{"compound": "ytterbium phosphate", "space_group": "I41/amd", "system": "T = 300 K", "method": "r²SCAN", "cubic forces at classical thermal displacements percent of harmonic": 13, "four phonon percent of heat carrying phonons scattering": 7, "tunnelling percent of conductivity": 2}
{"compound": "NiMg14CaO16", "space_group": "Pmmm", "system": "T = 300 K", "method": "r2SCAN+U", "cubic forces at classical thermal displacements percent of harmonic": 12, "four phonon percent of heat carrying phonons scattering": 4}
{"compound": "MnYGeO5", "space_group": "P-1", "system": "T = 300 K", "method": "r2SCAN+U", "cubic forces at classical thermal displacements percent of harmonic": 14, "four phonon percent of heat carrying phonons scattering": 13, "tunnelling percent of conductivity": 12}
{"compound": "WPdBaO6", "space_group": "P312", "system": "T = 300 K", "method": "r²SCAN", "cubic forces at classical thermal displacements percent of harmonic": 16, "four phonon percent of heat carrying phonons scattering": 6, "tunnelling percent of conductivity": 5}
{"compound": "Ga2NiGeO6", "space_group": "C2/c", "system": "T = 300 K", "method": "r2SCAN+U", "cubic forces at classical thermal displacements percent of harmonic": 14, "four phonon percent of heat carrying phonons scattering": 3, "tunnelling percent of conductivity": 2}
{"compound": "rhombohedral alite (tricalcium silicate)", "system": "T = 300 K", "method": "r²SCAN", "cubic forces at classical thermal displacements percent of harmonic": 15, "four phonon percent of heat carrying phonons scattering": 9, "tunnelling percent of conductivity": 21}
{"compound": "MgSrBaTeO6", "space_group": "F-43m", "system": "T = 300 K", "method": "r²SCAN", "cubic forces at classical thermal displacements percent of harmonic": 13, "four phonon percent of heat carrying phonons scattering": 41, "tunnelling percent of conductivity": 14}
{"compound": "Ca3GaAs3", "space_group": "Pnma", "system": "at 300 K", "method": "r²SCAN", "cubic forces at classical thermal displacements percent of harmonic": 19, "four phonon percent of heat carrying phonons scattering": 6, "tunnelling percent of conductivity": 12}